Computed values

AgBi₂RuO₆ (R3, no. 146) was studied in r2SCAN, where its rms thermal displacement of O atoms parallel to c at 298 K equals 0.114 Å and its rms displacement of O perpendicular to c at 298 K equals 0.109 Å.
Cu₂ZnSnSe₃S (P1, no. 1) was studied in r2SCAN, where its S a-axis RMS displacement at 298 K equals 0.100 Å, its rms displacement of S along the b axis at 298 K equals 0.099 Å and its rms thermal displacement of S atoms parallel to c at 298 K equals 0.097 Å.
Within r2SCAN, Y₃O₂(SeO₃)₂Cl (Pnma, no. 62) is found to have an Y a-axis RMS displacement at 298 K of 0.083 Å, an rms displacement of Y along the b axis at 298 K of 0.079 Å, an rms thermal displacement of Y atoms parallel to c at 298 K of 0.078 Å, a Se a-axis RMS displacement at 298 K of 0.096 Å, an rms displacement of Se along the b axis at 298 K of 0.078 Å and an rms thermal displacement of Se atoms parallel to c at 298 K of 0.089 Å.
FeVSe2 (P-4m2) was studied in r2SCAN+rVV10, where its rms thermal displacement of Fe atoms parallel to c at 298 K equals 0.119 Å, its rms displacement of Fe perpendicular to c at 298 K equals 0.087 Å, its rms thermal displacement of V atoms parallel to c at 298 K equals 0.112 Å, its rms displacement of V perpendicular to c at 298 K equals 0.087 Å, its rms thermal displacement of Se atoms parallel to c at 298 K equals 0.109 Å and its rms displacement of Se perpendicular to c at 298 K equals 0.100 Å.
CdAl₄As₄Se (R3m, no. 160) was studied in r2SCAN, where its rms thermal displacement of Se atoms parallel to c at 298 K equals 0.092 Å and its rms displacement of Se perpendicular to c at 298 K equals 0.120 Å.
As₂SO₆ (P2₁2₁2, no. 18) was studied in r2SCAN+rVV10, where its As a-axis RMS displacement at 298 K equals 0.122 Å, its rms displacement of As along the b axis at 298 K equals 0.125 Å, its rms thermal displacement of As atoms parallel to c at 298 K equals 0.120 Å, its S a-axis RMS displacement at 298 K equals 0.143 Å, its rms displacement of S along the b axis at 298 K equals 0.101 Å and its rms thermal displacement of S atoms parallel to c at 298 K equals 0.136 Å.
Within r2SCAN+rVV10, C₂H₆KN₄O₄P (Fdd2, no. 43) is found to have a P a-axis RMS displacement at 298 K of 0.115 Å, an rms displacement of P along the b axis at 298 K of 0.104 Å, an rms thermal displacement of P atoms parallel to c at 298 K of 0.113 Å, an O a-axis RMS displacement at 298 K of 0.138 Å, an rms displacement of O along the b axis at 298 K of 0.127 Å and an rms thermal displacement of O atoms parallel to c at 298 K of 0.148 Å.
Within r2SCAN, KNiIO₆ (P312, no. 149) is found to have an rms thermal displacement of O atoms parallel to c at 298 K of 0.100 Å and an rms displacement of O perpendicular to c at 298 K of 0.085 Å.
Within r2SCAN+U, ZrVSi₂O₇ (C2, no. 5) is found to have a Si a-axis RMS displacement at 298 K of 0.058 Å, an rms displacement of Si along the b axis at 298 K of 0.066 Å, an rms thermal displacement of Si atoms parallel to c at 298 K of 0.058 Å, an O a-axis RMS displacement at 298 K of 0.080 Å, an rms displacement of O along the b axis at 298 K of 0.091 Å and an rms thermal displacement of O atoms parallel to c at 298 K of 0.085 Å.
Cd₅ZnO₆ (C2/m, no. 12) was studied in r2SCAN, where its O a-axis RMS displacement at 298 K equals 0.091 Å, its rms displacement of O along the b axis at 298 K equals 0.091 Å and its rms thermal displacement of O atoms parallel to c at 298 K equals 0.092 Å.
NaGeTaO₅ (C2/c, no. 15) was studied in r2SCAN, where its Na a-axis RMS displacement at 298 K equals 0.145 Å, its rms displacement of Na along the b axis at 298 K equals 0.096 Å, its rms thermal displacement of Na atoms parallel to c at 298 K equals 0.221 Å, its Ge a-axis RMS displacement at 298 K equals 0.069 Å, its rms displacement of Ge along the b axis at 298 K equals 0.063 Å and its rms thermal displacement of Ge atoms parallel to c at 298 K equals 0.074 Å.
Cu2ZnSiSe2S2 (Fmm2) was studied in r2SCAN, where its Cu a-axis RMS displacement at 298 K equals 0.128 Å, its rms displacement of Cu along the b axis at 298 K equals 0.116 Å, its rms thermal displacement of Cu atoms parallel to c at 298 K equals 0.120 Å, its Zn a-axis RMS displacement at 298 K equals 0.110 Å, its rms displacement of Zn along the b axis at 298 K equals 0.106 Å and its rms thermal displacement of Zn atoms parallel to c at 298 K equals 0.112 Å.
Within r2SCAN+rVV10, Tl₃AsS₃ (R3m, no. 160) is found to have an rms thermal displacement of Tl atoms parallel to c at 298 K of 0.218 Å, an rms displacement of Tl perpendicular to c at 298 K of 0.164 Å, an rms thermal displacement of As atoms parallel to c at 298 K of 0.121 Å, an rms displacement of As perpendicular to c at 298 K of 0.138 Å, an rms thermal displacement of S atoms parallel to c at 298 K of 0.202 Å and an rms displacement of S perpendicular to c at 298 K of 0.138 Å.
Within r2SCAN, CuMnTeS (R3m, no. 160) is found to have an rms thermal displacement of S atoms parallel to c at 298 K of 0.125 Å and an rms displacement of S perpendicular to c at 298 K of 0.118 Å.
Within r2SCAN, Mg₂ZnO₃ (Cc, no. 9) is found to have an O a-axis RMS displacement at 298 K of 0.079 Å, an rms displacement of O along the b axis at 298 K of 0.079 Å and an rms thermal displacement of O atoms parallel to c at 298 K of 0.079 Å.
Ca₂BiZnO₅ (Cmc2₁, no. 36) was studied in r2SCAN, where its Ca a-axis RMS displacement at 298 K equals 0.082 Å, its rms displacement of Ca along the b axis at 298 K equals 0.086 Å, its rms thermal displacement of Ca atoms parallel to c at 298 K equals 0.096 Å, its Bi a-axis RMS displacement at 298 K equals 0.070 Å, its rms displacement of Bi along the b axis at 298 K equals 0.079 Å and its rms thermal displacement of Bi atoms parallel to c at 298 K equals 0.076 Å.